Y-Mg-Zn compound YMg₂Zn in F-43m; r²SCAN; permittivity at 633 nm (ε1) -0.15; permittivity at 633 nm (ε2) 20
Nb₂NiSe₆ (niobium nickel selenide) in C2/m; r2SCAN+rVV10; states at the Fermi level per eV per atom of its element (Ni 3d) 0.20; states at the Fermi level per eV per atom of its element (Nb 4d) 0.46; states at the Fermi level per eV per atom of its element (Se 4p) 0.086
Pt2B in Pnma; r²SCAN; nearest neighbours (Pt–B) 2.03 Å
C₁₈H₁₂Br₅Fe₂N₆S₆ in R3; r2SCAN+rVV10; distance to the next valence band of its spin 0.03 eV; distance to the valence top of the other spin 0.01 eV
Ba₂CoWO₆ (barium cobalt tungsten oxide) in Fm-3m; r2SCAN+U; bulk modulus 141 GPa
Bi₂SbTe₃ in P-3m1; r2SCAN+rVV10; electrons per atom (filled shells, Sb 5p) 2.7; electrons per atom (filled shells, Te 5s) 1.9; band centre from the Fermi level (filled shells, Te 5s) -11.57 eV; electrons per atom (filled shells, Te 5p) 4.3; band centre from the Fermi level (filled shells, Te 5p) -3.09 eV
La₂WO₆ (lanthanum tungsten oxide) in P2₁2₁2₁; r2SCAN shifted to the HSE06 gap; refractive index at 589 nm (along a) 2.13; refractive index at 589 nm (along b) 2.12; refractive index at 589 nm (along c) 2.12
TiVCu4Al2 in P4/mmm; r2SCAN + spin-orbit coupling; orbital moments (spins along c, V) -0.029 μB; orbital moments (spins along b, V) -0.027 μB
ordered La₂SbTe₀.₅S₀.₅ in Imma; r2SCAN+rVV10; electrons per atom (filled shells, La 5d) 2.1; electrons per atom (filled shells, La 4f) 0.2; band centre from the Fermi level (filled shells, La 4f) -2.03 eV; electrons per atom (filled shells, Sb 5s) 1.5; band centre from the Fermi level (filled shells, Sb 5s) -9.18 eV; electrons per atom (filled shells, Sb 5p) 3.7
Sr4Fe3WO12 in P4/mmm; r2SCAN+U; log moment slope with log volume 0.09; hydrostatic bulk modulus 166 GPa
Li7NpO6 in R3; r2SCAN+U; mean Bader basin volume (Li) 3.0 Å³; mean Bader basin volume (Np) 15.2 Å³; mean Bader basin volume (O) 17.5 Å³
Ca-La-Ga compound CaLa₂Ga in Cmcm; r²SCAN; mean Bader charge (Ca) 1.15 e; mean Bader charge (La) 0.52 e; mean Bader charge (Ga) -1.98 e
Cs₃YTa₂O₈ (cesium yttrium tantalum oxide) in P-3m1; r2SCAN shifted to the HSE06 gap; refractive index at long wavelengths 1.78; electronic permittivity 3.17; refractive index at 589 nm 1.81; birefringence at long wavelengths 0.023; birefringence at 589 nm 0.025; Abbe number 44
Tl3Ce2NpS6 in C2/m; r2SCAN+rVV10; mean Bader charge (Tl) 0.59 e; mean Bader charge (Ce) 1.85 e; mean Bader charge (Np) 1.89 e; mean Bader charge (S) -1.23 e
Pd-Au-Sn compound Pd₁₂AuSn₃ in P4/mmm; r²SCAN; resistivity times mean free path along worst axis 16.9 ×10⁻¹⁶ Ω m²
NiMnO₄B in Pc; r2SCAN+U; electrons per atom (filled shells, O 2p) 5.1; band centre from the valence band top (filled shells, O 2p) -4.44 eV